DFT-PBEsol predicts that the band of the Si-O stretch of OH bonded to Si (mixed with the motion of the slab's own bonds; bend of OH bonded to Si; one mode per cell) at the reacting site after the step O-H* + Si2Cl6 → O-Si(SiCl3)Cl2* + HCl (SiCl3 = trichlorosilyl) on amorphous SiO2 surface with 4.1 OH groups per nm² (1.5 nm² surface cell) (remark: not checked against measurements; one small patch, and a learned potential made the glass; the product may have lower forms; less sure, as it couples to atoms that were held) has an IR intensity per cell from the dynamic dipole normal to the surface of 0.3 km/mol.
DFT-PBEsol gives the band of the antisymmetric deformation of SiH3 bonded to Si (mixed with the scissor of SiH2 bonded to C and Si; 2 modes per cell) at the reacting site after the step Si2H6(g) → Si2H5* + H* (at the two atoms of one dimer (bare Si and bare C)) on silicon (001) (clean, 2x1 reconstruction) (2.4 nm² surface cell) (remark: not checked against measurements; the product may have lower forms) an IR intensity per cell from the dynamic dipole normal to the surface of 40 km/mol.
r2SCAN+rVV10 gives the band of the scissor of SiH2 bonded to I and N (one mode per cell) at the reacting site after the step N-H* + SiH2I2 → N-SiH2I* + HI on β-Si3N4(0001) with NH2 and NH coverages of 6.0 and 6.0 nm⁻² (1.5 nm² surface cell) (remark: not checked against measurements; the product may have lower forms) an IR intensity per cell from the dynamic dipole normal to the surface of 4.9 km/mol.
DFT-PBEsol predicts that the band of the symmetric Hf-Cl stretch of Cl bonded to Hf (one mode per cell) at the reacting site after the step Si-H* + HfCl4 → Si-HfCl3* + HCl on hydrogen-covered (100) face of Si0.5Ge0.5 (2×1 phase, one H bound to each dimer atom) (1.2 nm² surface cell) (remark: not checked against measurements; one random arrangement of the alloy; the product may have lower forms; rough, from few k-points) has an infrared intensity per cell, sum of the two in-plane polarizations of 1.4 km/mol.